## monoclinic zirconia in P21/c, monoclinic, Ge–N complex (Ge_Zr–N_O), charge 0, spin 1/2, on the O site with 3 Zr at a mean 2.09 Å, about C1 symmetry, nucleus: Zr with 6 O at 2.05 to 2.31 Å and 1 N at 2.25 Å, 2.25 Å from the atom with the most spin
DD-PBE0 on HSE06 geometries results
remark: this charge is never the stable one
quadrupole coupling eQVzz/h of ⁹¹Zr: -28.2 MHz
net spin on the atom (in its Voronoi cell): -0.009 electrons